| compound | space group | system | method | remark | result |
|---|---|---|---|---|---|
| WMo3Te8 | Pmm2 | neutral Mo vacancy (site 2 of 3), 24-atom cell | r2SCAN | doubtful: the moment doesn't fit the electron count, so bands are partly filled on this k-mesh | total spin moment per cell 0.744 Bohr magnetons; largest atomic spin magnetic moment 0.240 Bohr magnetons |
| SnGe2N4 | Cc | substitutional antimony on the germanium site (Sb_Ge) (site 2 of 2), 1 in 8 | PBE | doubtful | total spin moment per cell 0.110 Bohr magnetons; largest atomic spin magnetic moment 0.020 Bohr magnetons |
| ordered AlSe0.5S0.5 | - | substitutional arsenic on the selenium site (As_Se) in a sheet, 1 in 9 | PBE | doubtful | total spin moment per cell 1 Bohr magnetons |
| In3AlP3As | P3m1 | substitutional silicon on the phosphorus site (Si_P) (next to 1 Al and 3 In), 16.7% Si | PBEsol | doubtful | total spin moment per cell 0.376 Bohr magnetons; largest atomic spin magnetic moment 0.091 Bohr magnetons |
| GeSiN2O | P2_1 | substitutional sulfur on the nitrogen site (S_N) (next to 2 Ge and 1 Si), 8.33% S | PBEsol | - | total spin moment per cell 1 Bohr magnetons; largest atomic spin magnetic moment 0.138 Bohr magnetons |
| LaYAl2O6 | R32 | substitutional cadmium on the aluminum site (Cd_Al), 1 in 8 | r2SCAN | - | total spin moment per cell 1 Bohr magnetons |
| PZT 50/50 (Pb2ZrTiO6) | Pm | neutral hydrogen interstitial defect (H_i), 30-atom cell | LDA | doubtful | total spin moment per cell 0.000 Bohr magnetons; largest atomic spin magnetic moment 0.000 Bohr magnetons |
| SrAs2O6 | P-31m | substitutional germanium on the arsenic site (Ge_As), 1 in 6 | AM05 | - | total spin moment per cell 1 Bohr magnetons; largest atomic spin magnetic moment 0.087 Bohr magnetons |
| ordered Hf0.25Zr0.75O2 | I-42m | neutral vacant zirconium site (Va_Zr) (site 1 of 2), 24-atom cell | PBE | - | total spin moment per cell 3.999 Bohr magnetons; largest atomic spin magnetic moment 0.507 Bohr magnetons |
| In2GaAlO6 | P-6m2 | substitutional lead on the indium site (Pb_In), 1 in 6 | PBEsol | doubtful: the moment doesn't fit the electron count, so bands are partly filled on this k-mesh | total spin moment per cell 0.875 Bohr magnetons; largest atomic spin magnetic moment 0.192 Bohr magnetons |
| KAs4O6Cl | P6/mmm | Si substituting for As, 1 in 12 | RPBE | - | total spin moment per cell 1 Bohr magnetons; largest atomic spin magnetic moment 0.643 Bohr magnetons |
| ordered Ba0.5Sr0.5F2 | Pmn2_1 | neutral vacant strontium site (Va_Sr), 24-atom cell | PBE | - | total spin moment per cell 2 Bohr magnetons; largest atomic spin magnetic moment 0.201 Bohr magnetons |
| beta-NaFeO2-type magnesium silicon nitride | - | substitutional gold on the magnesium site (Au_Mg), 1 in 8 | revTPSS | doubtful | total spin moment per cell 0.264 Bohr magnetons; largest atomic spin magnetic moment 0.081 Bohr magnetons |
| wurtzite H4NF | - | substitutional carbon on the nitrogen site (C_N), 1 in 6 | LDA | - | total spin moment per cell 1 Bohr magnetons; largest atomic spin magnetic moment 0.591 Bohr magnetons |
| ordered Sr0.25Ca0.75F2 | Pm-3m | substitutional oxygen on the fluorine site (O_F), 12.5% O | PBEsol | - | total spin moment per cell 1 Bohr magnetons; largest atomic spin magnetic moment 0.826 Bohr magnetons |
| InGaAl2P4 | R3m | substitutional cadmium on the aluminum site (Cd_Al) (site 1 of 2), 1 in 8 | LDA | doubtful | total spin moment per cell 0.019 Bohr magnetons; largest atomic spin magnetic moment 0.002 Bohr magnetons |